1. TaP (space group No. 109), Sn dopant on a Ta site (Sn_Ta), 1 of 18 replaced: DFT (LDA) (remark: doubtful: it includes the strain energy of another functional's geometry) ΔE_sub 4.54 eV